Computed values

wurtzite GaN in P6₃mc, substitutional Bi on the Ga site (Bi(Ga)), zero net charge / r²SCAN / d(Bi–N) for the 3 closest N atoms: 2.27 Å / Bi–N bond-stretching force constant (3 nearest N neighbours): 8.6 eV/Å² / separation between bismuth and its 4th closest neighboring nitrogen atom: 2.31 Å / Bi–N stretching force constant for the 4th nearest N atom: 6.8 eV/Å²
AlN, substitutional Bi on the Al site, uncharged / r²SCAN / d(Bi–N) for the 3 closest N atoms: 2.24 Å / Bi–N bond-stretching force constant (3 nearest N neighbours): 9.6 eV/Å² / separation between bismuth and its 4th closest neighboring nitrogen atom: 2.35 Å / Bi–N stretching force constant for the 4th nearest N atom: 5.5 eV/Å²